Simulation summary

BiMnSe3 [P21/m, no. 11], (010)-oriented surface, 7.3 Å slab by r2SCAN (remark: doubtful) → vacuum work function 4.5 eV
ordered Rb0.5K2.5As [P3m1, no. 156] by DD-r²SCANH → calculated maximum gap around the Fermi energy 1.011 eV, calculated energy gap between occupied and unoccupied states 1.011 eV
TiNbGaC [P-6m2, no. 187], substitutional Hf on the Nb site (Hf_Nb), site fraction 1/8 by r2SCAN → DOS near EF (about ±0.4 eV) 0.309 states/eV per atom
Hf6ZrCN6 [Cm], O substituting for N (site 2 of 6), 1 in 18 by PBEsol → DOS near EF (about ±0.4 eV) 0.277 states/eV per atom
WAl3 [Pmm2, no. 25], neutral vacant Al site (Va_Al) (site 3 of 3), Al-rich case, periodic cell with 32 atoms by r²SCAN+SOC → E_f 2.1 eV
ordered Mg0.5Zn0.5Se0.75Te0.25 [Cm, no. 8], neutral vacant Mg site (Va_Mg) (site 1 of 2), 32-atom supercell, referenced to the pure elements by HSE06 (remark: doubtful: it includes the strain energy of another functional's geometry) → E_f 5.2 eV
TiPd4Al3 [R-3m, no. 166], substitutional Zn on the Al site (Zn_Al) (site 1 of 2), site fraction 1/12 by PBEsol → substitution energy E_sub 0.6 eV
beta-bismuth ferrite by HSE06 (remark: not the ground state) → highest spin magnetic moment among all atomic sites 4.194 μB; vs expt.: BiFeO3 (R3c): ordered moment 3.75 μB (for Fe)